Calculated properties

[GGA-PBE] SnPbO2 [Imma], (110) facet, 7.9 Å thick film: mean distance to the nearest neighbour = 2.190 Å, distance between the film's outermost nuclei = 5.927 Å, shortest distance between two atoms = 2.145 Å